Calculated properties

Within r2SCAN, rhombohedral Ga1 La4 Zn2 (space group R-3m) is found to have a 5d orbital population per La atom (occupied states) of 2.4, a La 5d-band center vs. EF (occupied states) of -1.36 eV, a 4f orbital population per La atom (occupied states) of 0.1, a La 4f-band center vs. EF (occupied states) of -0.87 eV, a 3d orbital population per Zn atom (occupied states) of 9.9 and a Zn 3d-band center vs. EF (occupied states) of -7.18 eV.
Within r2SCAN, kröhnkite-type Na2Cd(SeO4)2·2H2O is found to have a hole eff. mass (7° from ab-plane normal) of 1.6 m0, an effective hole mass parallel to b of 7.8 m0 and a hole effective mass at 7 degrees from the crystallographic a direction of 8.5 m0.